Calculations on Cs₄MoO₄(O₂) (space group #5) with HSE06 yield a calculated energy band gap of 2.5 eV.
With r2SCAN, we obtain for LiSiB (space group #216) a calculated lowest direct bandgap of 2.65 eV.
Calculations on DyHO (space group #62) with HSE06 (remark: 4f levels left out) yield a calculated energy band gap of 4.0 eV.
Calculations on Nb₉Se (space group #129) (NM calculation) with r2SCAN+rVV10 yield a mean atomic volume of 18 Å^3/atom.